| crystal | system | theory | remark | result |
|---|---|---|---|---|
| initially clean Si(100)-p(2×2) buckled-dimer surface with Cl at a coverage of 10.2 × 10¹⁴ cm⁻² | one impact of a neutral 15 eV Ar atom, at normal incidence onto a 0 K slab, aimed 0.1 Å from the highest Si, flight line 1.85 Å from Cl (height 1.0 Å above the top) and 0.10 Å from Si (at the top) | r2SCAN molecular dynamics | not checked against measurements; one trajectory, not a mean | number of the slab's bonds left broken between the atoms that remain, after relaxing 0.00 |
| Si0.5Ge0.5(100)-(2×1), with one H on each dimer atom | one impact of a neutral 25 eV Ar atom, incident along the normal, aimed at a point 0.1 Å from the highest Si atom, on a line that passes 0.50 Å from H 1.4 Å above the top and 0.10 Å from Si at the top, slab at 0 K | r2SCAN molecular dynamics | not checked against measurements; a longer run might end differently; not converged with the k-mesh; one trajectory, not a mean | number of the slab's bonds left broken between the atoms that remain, after relaxing 6; number of new bonds in the slab between the atoms that remain, after relaxing 10 |
| ML WS2 | one impact of a neutral 5 eV Cl atom, normal incidence, impact parameter 0.49 Å to a topmost S and 1.42 Å to W at 1.6 Å below the top, T = 0 K | r2SCAN molecular dynamics | not checked against measurements; one trajectory, not a mean | final number of broken substrate bonds 0.00 |
| a-SiO2 with an areal Si-CH3 density of 4.1 per nm² | one impact of a neutral 25 eV Ar atom, 0° incidence, targeted 0.1 Å from the center of the widest gap between the uppermost atoms, passing 1.83 Å from O at −1.7 Å and 1.53 Å from O at −2.5 Å relative to the top, 0 K slab | PBEsol molecular dynamics | not checked against measurements; one trajectory, not a mean; a learned potential made the glass | final number of broken substrate bonds 0.00 |